DFT results

Compound, Symmetry, Case, measured, Theory, Remark, net magnetization [Bohr magnetons per atom]
B4Ce2Pt3Ru3, #191, +0.75% [0001] uniaxial strain, -, DFT (PBEsol), doubtful, 0.05
CrVO4 (chromium(III) vanadate), #65, -3% [001] uniaxial strain, -, DFT (PBEsol), -, 0.49
Hf3Ni2Si3, #63, -, -, DFT (PBE), -, 0.00
Fe3Ge2Mn3, #187, -, -, DFT (PBE), -, 1.31
PtSe8SnV2, #156, (0001) in-plane biaxial strain of -2%, -, rev-vdW-DF2, -, 0.18
Cr2GeI2Pb, -, "two-dimensional structure, +1.5% in-plane biaxial strain", -, DFT (PBEsol), -, 1.36
ordered MnPS1.5Se1.5, #8, (001) in-plane biaxial strain of -1.5%, -, rSCAN, -, 0.00
CaMn2O7Sr2, #63, -, -, PBE+U, -, 0.00
CdMnTe2, P-3m1, -, -, DFT (LDA), -, 1.19
CoGdNi4, #65, -, -, DFT (PBEsol), -, 1.60
Ba2CoO6Tl2, #8, -, -, PBE+U, -, 0.25
VSe2 (vanadium(IV) selenide), -, two-dimensional structure, -, HSEsol, -, 0.37
CdCoCr4O8, #216, -, -, LDA+U, not the ground state, 1.07
ReSe4Ti, #187, -, -, vdW-DF-cx, -, 0.00
TaMnFe, Amm2, -1% uniaxial strain along [100], -, DFT (PBEsol), -, 0.03
SmPd2Ga2, I4/mmm, -2% biaxial strain in the (110) plane, -, LDA (VWN), -, 1.19
Al7Co4Cu3, #156, -, -, DFT (PBEsol), -, 0.21
CoRu, #156, -, -, DFT (PBEsol), -, 0.52
CoCuCr4O8, F-43m, -, -, DFT (PBEsol), not the ground state; doubtful, 0.57
FePtNi2, P2/m, +2.25% biaxial strain in the (010) plane, -, WC, -, 1.16
CrF7K3, #127, -, -, DFT (r2SCAN), -, 0.18
Co3Fe4Ni, #25, (010) in-plane biaxial strain of +1%, -, DFT (PBEsol), -, 1.91
Co (cobalt metal), #225, -, "saturation moment per atom = 1.7 μB (fcc, bulk phase value)", DFT (PBE), -, 1.71
NbO6Pb2Ru, #124, -, -, DFT (r2SCAN), -, 0.10
Fe2Ni2PdPt3, #25, -, -, DFT (PBE), -, 1.16
Ni2Pd, #164, -, -, DFT (PBE), -, 0.55
Co3GeSi2, Cmmm, +2% biaxial strain in the (010) plane, -, DFT (LDA), -, 0.20
Heusler Co2MoSi, #225, -, -, DFT (PBEsol), doubtful, 0.65
Br4CoCr3S4, -, "two-dimensional structure, uniaxially strained by +2.4% along a shortest lattice vector, transverse dimensions unchanged", -, PBE+U, -, 0.92
BiCe2O2, #139, (100) in-plane biaxial strain of +1.5%, -, DFT (PBE), -, 0.40
EuGe4Pd4Y3, #59, -, -, PBE+U, -, 0.58
CoF7Li2Sc, #74, -, -, DFT (r2SCAN), -, 0.00